First-principles data

1. triclinic C₂₂H₁₄N₂ (P1̄, #2): r2SCAN+rVV10 ΔE(VB1–VB2) 0.53 eV